amorphous Ga2O3, O atom (bonded to 3 Ga; 1.70 Å from the defect) at interstitial H (charge +1; as a hydroxyl; nearest metals Ga at 2.4 Å, Ga at 2.4 Å, Ga at 2.5 Å, Ga at 2.5 Å and Ga at 2.6 Å)
functional: LAK on r2SCAN geometries
remark: such values missed their lab check; a learned potential made the glass
¹⁷O quadrupole coupling constant (C_Q): 4.44 MHz

amorphous GaZnO_x (Ga/Zn = 1/2), O atom (bonded to 4 Zn; 3.68 Å from the defect) at an O vacancy (charge +2; the missing O was bonded to 1 Ga and 3 Zn; nearest metals Zn at 2.1 Å, Ga at 2.3 Å, Zn at 2.5 Å, Zn at 2.7 Å and Zn at 2.9 Å)
functional: LAK on r2SCAN geometries
remark: such values missed their lab check; a learned potential made the glass; includes a lasting rearrangement of the glass
¹⁷O quadrupole coupling constant (C_Q): 2.63 MHz

amorphous mixed oxide of indium, gallium and zinc in the atomic proportions 1:4:1, O atom (bonded to 3 In; 2.69 Å from the defect) at an O vacancy (charge 0; the missing O was bonded to 3 In and 1 Ga; nearest metals Ga at 1.6 Å, In at 1.8 Å, In at 2.6 Å, In at 2.7 Å and Ga at 3.2 Å)
functional: LAK on r2SCAN geometries
remark: such values missed their lab check; a learned potential made the glass
¹⁷O quadrupole coupling constant (C_Q): 4.21 MHz

amorphous mixed oxide of indium, gallium and zinc in the atomic proportions 5:1:6, O atom (bonded to 2 In and 1 Zn at 1.92 to 2.07 Å), non-defective cell, melt-quench realization 5
functional: r2SCAN
remark: such values missed their lab check; a learned potential made the glass
¹⁷O quadrupole coupling constant (C_Q): 3.74 MHz
η (EFG): 0.10

amorphous In-Ga-Zn oxide (In:Ga:Zn = 3:2:1), O atom (bonded to 1 Ga and 2 Zn at 1.82 to 2.10 Å), defect-free, quenched sample 3
functional: r2SCAN
remark: such values missed their lab check; a learned potential made the glass
¹⁷O quadrupole coupling constant (C_Q): 4.36 MHz
η (EFG): 0.76

amorphous GaZnO_x (Ga/Zn = 2/1), O atom (bonded to 3 Ga; to 2 Ga and 1 Zn without the defect; 3.12 Å from the defect) at an O vacancy (charge +2; the missing O was bonded to 2 Ga and 1 Zn; nearest metals Ga at 2.3 Å, Ga at 2.5 Å, Ga at 2.6 Å, Zn at 3.1 Å and Ga at 3.4 Å)
functional: LAK on r2SCAN geometries
remark: such values missed their lab check; a learned potential made the glass
¹⁷O quadrupole coupling constant (C_Q): 3.58 MHz

amorphous In-Ga oxide (In:Ga = 2:1), O atom (bonded to 3 In and 1 Ga; 3.11 Å from the defect) at interstitial H (charge +1; as a hydroxyl; nearest metals In at 2.5 Å, In at 2.6 Å, In at 2.8 Å, Ga at 2.8 Å and In at 3.1 Å)
functional: LAK on r2SCAN geometries
remark: such values missed their lab check; a learned potential made the glass
¹⁷O quadrupole coupling constant (C_Q): 3.94 MHz

amorphous mixed oxide of indium, gallium and zinc in the atomic proportions 1:1:4, O atom (bonded to 1 In and 3 Zn; 3.43 Å from the defect) at an O vacancy holding one H (charge -1; as H on metal; the missing O was bonded to 1 Ga and 2 Zn; nearest metals Ga at 1.6 Å, Zn at 1.7 Å, Zn at 2.3 Å, Zn at 3.1 Å and Zn at 3.2 Å)
functional: LAK on r2SCAN geometries
remark: such values missed their lab check; a learned potential made the glass; metals trap two of the electrons, and in HSE06 such forms are almost never as stable as charge +1
¹⁷O quadrupole coupling constant (C_Q): 3.44 MHz

amorphous In-Zn oxide (In:Zn = 1:3), O atom (bonded to 1 In and 3 Zn at 1.95 to 2.25 Å), defect-free, quenched sample 7
functional: r2SCAN
remark: such values missed their lab check; a learned potential made the glass
¹⁷O quadrupole coupling constant (C_Q): -2.61 MHz
η (EFG): 0.45

amorphous In-Ga oxide (In:Ga = 1:5), O atom (neighbours Ga at 1.81 Å (which has 4 O), Ga at 1.89 Å (5 O), Ga at 2.00 Å (4 O); 2.4 Å from the defect) at an O vacancy with one H 4.1 Å away (charge +1; as H on metal; the missing O was bonded to 3 Ga; the metals nearest to the vacant site are Ga at 2.2 Å, Ga at 2.6 Å, Ga at 2.9 Å, Ga at 3.1 Å and Ga at 3.1 Å)
functional: LAK on r2SCAN geometries
remark: such values missed their lab check; a learned potential made the glass
¹⁷O quadrupole coupling constant (C_Q): 3.56 MHz
η (EFG): 0.74

amorphous mixed oxide of indium, gallium and zinc in the atomic proportions 3:1:1, O atom (bonded to 2 In, 1 Ga and 1 Zn; 2.55 Å from the defect) at an O vacancy holding one H (charge +1; as H on metal; the missing O was bonded to 2 In, 1 Ga and 1 Zn; nearest metals Ga at 1.7 Å, In at 2.2 Å, In at 2.3 Å, Zn at 2.7 Å and Ga at 3.2 Å)
functional: LAK on r2SCAN geometries
remark: such values missed their lab check; a learned potential made the glass; includes a lasting rearrangement of the glass
¹⁷O quadrupole coupling constant (C_Q): 3.09 MHz

amorphous GaZnO_x (Ga/Zn = 5/1), O atom (bonded to 3 Ga; 3.23 Å from the defect) at an O vacancy (charge 0; the missing O was bonded to 3 Ga; nearest metals Ga at 1.4 Å, Ga at 1.6 Å, Ga at 2.6 Å, Ga at 3.3 Å and Ga at 3.3 Å)
functional: LAK on r2SCAN geometries
remark: such values missed their lab check; a learned potential made the glass; includes a lasting rearrangement of the glass
¹⁷O quadrupole coupling constant (C_Q): 5.21 MHz

amorphous InGaZnO4 quenched at 3 K/ps, O atom (bonded to 2 In and 2 Zn at 1.96 to 2.20 Å), non-defective cell, melt-quench realization 6
functional: r2SCAN
remark: such values missed their lab check; a learned potential made the glass
¹⁷O quadrupole coupling constant (C_Q): 3.52 MHz
η (EFG): 0.62

amorphous InZnO_x (In/Zn = 1/2), O atom (bonded to 2 In and 1 Zn; 2.97 Å from the defect) at an O vacancy (charge +2; the missing O was bonded to 1 In and 3 Zn; nearest metals Zn at 2.5 Å, In at 2.8 Å, Zn at 2.9 Å, Zn at 3.0 Å and Zn at 3.1 Å)
functional: LAK on r2SCAN geometries
remark: such values missed their lab check; a learned potential made the glass
¹⁷O quadrupole coupling constant (C_Q): 3.36 MHz

amorphous InZnO_x (In/Zn = 5/1), O atom (bonded to 3 In at 2.11 to 2.14 Å), non-defective cell, melt-quench realization 6
functional: HSE06 on r2SCAN geometries
remark: such values missed their lab check; a learned potential made the glass
¹⁷O quadrupole coupling constant (C_Q): 5.10 MHz

amorphous GaZnO_x (Ga/Zn = 1/1), O atom (bonded to 2 Ga and 1 Zn at 1.82 to 1.95 Å) (the higher in coupling of 2 such), non-defective cell, melt-quench realization 6
functional: r2SCAN
remark: such values missed their lab check; a learned potential made the glass
¹⁷O quadrupole coupling constant (C_Q): 6.36 MHz
η (EFG): 0.14

amorphous InZnO_x (In/Zn = 2/1), O atom (bonded to 3 In and 1 Zn; 3.74 Å from the defect) at an O vacancy (charge 0; the missing O was bonded to 4 In; nearest metals In at 1.7 Å, In at 2.4 Å, In at 2.5 Å, In at 2.8 Å and Zn at 3.7 Å)
functional: r2SCAN
remark: such values missed their lab check; a learned potential made the glass; includes a lasting rearrangement of the glass
¹⁷O quadrupole coupling constant (C_Q): -2.01 MHz
η (EFG): 0.78

amorphous mixed oxide of indium, gallium and zinc in the atomic proportions 1:3:6, O atom (bonded to 1 In and 3 Zn; 2.75 Å from the defect) at an O vacancy (charge 0; the missing O was bonded to 1 Ga and 3 Zn; nearest metals Ga at 1.6 Å, Zn at 1.6 Å, Zn at 2.1 Å, Zn at 2.4 Å and Ga at 3.4 Å)
functional: HSE06 on r2SCAN geometries
remark: such values missed their lab check; a learned potential made the glass
¹⁷O quadrupole coupling constant (C_Q): 2.95 MHz

amorphous In-Ga oxide (In:Ga = 1:1), O atom (bonded to 1 In and 2 Ga; 3.99 Å from the defect) at interstitial H (charge +1; as a hydroxyl; nearest metals Ga at 2.4 Å, Ga at 2.4 Å, In at 2.8 Å, In at 2.9 Å and Ga at 3.0 Å)
functional: r2SCAN
remark: such values missed their lab check; a learned potential made the glass; includes a lasting rearrangement of the glass
¹⁷O quadrupole coupling constant (C_Q): 4.88 MHz
η (EFG): 0.23

amorphous mixed oxide of indium, gallium and zinc in the atomic proportions 2:1:3, O atom (bonded to 1 In and 3 Zn; 2.95 Å from the defect) at interstitial H (charge -1; as H on metal; nearest metals Zn at 1.7 Å, Zn at 1.7 Å, Zn at 2.5 Å, Zn at 2.7 Å and In at 3.0 Å)
functional: HSE06 on r2SCAN geometries
remark: such values missed their lab check; a learned potential made the glass; usually not the lowest form at this charge; includes a lasting rearrangement of the glass
¹⁷O quadrupole coupling constant (C_Q): 3.39 MHz

amorphous mixed oxide of indium, gallium and zinc in the atomic proportions 1:3:2, O atom (bonded to 2 Ga and 2 Zn; 2.53 Å from the defect) at an O vacancy with one H 2.6 Å away (charge -1; as H on metal; the missing O was bonded to 1 Ga and 3 Zn; the metals nearest to the vacant site are Ga at 1.5 Å, Zn at 1.7 Å, Zn at 1.8 Å, Zn at 3.0 Å and Ga at 3.3 Å)
functional: LAK on r2SCAN geometries
remark: such values missed their lab check; a learned potential made the glass; metals trap two of the electrons, and in HSE06 such forms are almost never as stable as charge +1; the sign means little, as η is near 1
¹⁷O quadrupole coupling constant (C_Q): 1.57 MHz

amorphous GaZnO_x (Ga/Zn = 1/5), O atom (bonded to 4 Zn; 2.54 Å from the defect) at interstitial H (charge +1; as a hydroxyl; nearest metals Zn at 2.4 Å, Zn at 2.4 Å, Zn at 2.5 Å, Zn at 2.5 Å and Zn at 2.7 Å)
functional: r2SCAN
remark: such values missed their lab check; a learned potential made the glass
¹⁷O quadrupole coupling constant (C_Q): -2.11 MHz
η (EFG): 0.40

amorphous InGaO_x (In/Ga = 1/2), O atom (bonded to 2 In and 2 Ga at 1.96 to 2.26 Å), non-defective cell, melt-quench realization 3
functional: r2SCAN
remark: such values missed their lab check; a learned potential made the glass
¹⁷O quadrupole coupling constant (C_Q): 3.97 MHz
η (EFG): 0.72

amorphous InGaO_x (In/Ga = 3/1), O atom (bonded to 2 In and 1 Ga; 3.70 Å from the defect) at an O vacancy (charge +2; the missing O was bonded to 3 In; nearest metals In at 2.2 Å, In at 2.3 Å, In at 2.4 Å, Ga at 3.6 Å and Ga at 3.8 Å)
functional: r2SCAN
remark: such values missed their lab check; a learned potential made the glass; includes a lasting rearrangement of the glass
¹⁷O quadrupole coupling constant (C_Q): 4.31 MHz
η (EFG): 0.65